Compound	System	Theory	Remark	Result
the Cu adatom on Al/Cu-terminated C2/m CuAl(001)	ideal cut, lowest-energy termination, cell with β = 125°	PBEsol	the same calculation in r2SCAN missed its lab check on pure metals' adatoms	Em (∥ [0-10]) 0.78 eV; effective diffusion barrier along [0-10], formation energy plus migration barrier, stoichiometric crystal at 300 °C 1.66 eV; Em along [0-10] (from the lowest metastable state on the path) 0.54 eV; migration energy perpendicular to [0-10] 1.25 eV; activation energy for diffusion perpendicular to [0-10] (formation + migration), stoichiometric crystal at 300 °C 2.13 eV; migration energy perpendicular to [0-10] referenced to the lowest metastable state on the path 1.01 eV
gaseous LaCp3(NH3)	-	PBE0-D3(BJ)	-	shortest La-C distance, centre to ligand 2.819 Å; longest La–C distance from central atom to ligand 2.861 Å; R(La-N), central atom-ligand 2.686 Å; IAO partial charge of the central La atom 1.08 e; net atomic charge of the central lanthanum atom by Bader partitioning 1.89 e
interstitial C in a stack of orthorhombic Hf0.5Zr0.5O2 between TiN(111) electrodes with 5.6 more O per nm²	1.4 Å from the outermost electrode layer at interface 1, areal density 6.3×10¹³ cm⁻²	r2SCAN	one site in one model; the defect moves or rebonds away from this site; not checked against measurements	formation energy at the electrode's Fermi level (against graphite) -1.03 eV
elementary step CCO* + * → CO* + C* on Ru(0001)	-	harmonic transition-state theory on RPBE//rev-vdW-DF2	-	log₁₀ of the forward rate constant kf (s⁻¹) at 200 °C 8.4; log₁₀ of the forward rate constant kf (s⁻¹) at 300 °C 9.1; log₁₀ of the forward rate constant kf (s⁻¹) at 400 °C 9.6; lg(k_rev/s⁻¹) at 300 °C, site-normalised, unit coverages 3.6